Calculated properties

conversion of the SiI2OC(CH3)(CHC(CH3)(O)) adsorbate to acetylacetonate and SiI2 adspecies at the Si-terminated (111) face of NiSi2, acac: acetylacetonate by rev-vdW-DF2 (remark: this method missed its lab check; a reactant or product has no intact minimum; further bonds break past the saddle) → forward barrier Ea,fwd, referenced to the adsorbed reactant 1.37 eV
amorphous HfO2 with 6.7×10¹⁴ OH/cm², reaction C2H5O* + H2 → EtOH + H* at a full inhibitor layer of ethanol (bound by EtOH + OH* → C2H5O* + H2O; 5.9 per nm²), 1.19 nm² cell, gas at 10 Pa by transition-state theory on rev-vdW-DF2//r2SCAN+rVV10 (remark: r2SCAN+rVV10 missed its lab check on layers' densities and losses; one patch of a glass that a learned potential made; the reference surface relaxed to a lower form) → log10(r_net / s⁻¹) per site at 150 °C, competing reactions neglected -11.8, log10(r_net / s⁻¹) per site at 250 °C, competing reactions neglected -8.5, log10(r_net / s⁻¹) per site at 350 °C, competing reactions neglected -6.6, log10(r_net / s⁻¹) per site at 450 °C, competing reactions neglected -5.3
K + Mo system (two neutral atoms in free space), lowest electronic state found, relative to the separate atoms by scalar-relativistic ωB97M-V (remark: not checked against measurements) → E_int at R = 1.2 Å 55.19 eV, E_int at R = 1.3 Å 37.46 eV, E_int at R = 1.4 Å 25.52 eV, E_int at R = 1.5 Å 17.29 eV, E_int at R = 1.6 Å 11.74 eV, E_int at R = 1.8 Å 5.645 eV
cubic Y2O3 (Ia-3), V_Y-H_i complex, charge -2, on the Y site with 6 O at 2.25 to 2.33 Å by r2SCAN meta-GGA (remark: such values missed their lab check, which had only other elements) → initial-state ΔBE(Y 3d) vs. defect-free crystal (single atom at r = 3.2 Å from defect center) -0.45 eV, initial-state EB(defective) − EB(pristine) for Y 3d, averaged over 2 atoms 3.5 Å from the defect center -0.27 eV, initial-state ΔEB(Y 3d), defective minus perfect crystal, for a single atom 3.7 Å from the defect centre (lower signed value of 2 site types there) -0.83 eV, initial-state chemical shift of the yttrium 3d binding energy, referenced to the perfect lattice, for the atom with the higher value of 2 distinct kinds lying 3.7 Å from the centre of the defect -0.69 eV, initial-state ΔBE(Y 3d) vs. defect-free crystal (single atom at r = 3.8 Å from defect center) -0.72 eV, initial-state ΔEB(Y 3d), defective minus perfect crystal, for a single atom 4.0 Å from the defect centre (lower signed value of 2 site types there) -0.89 eV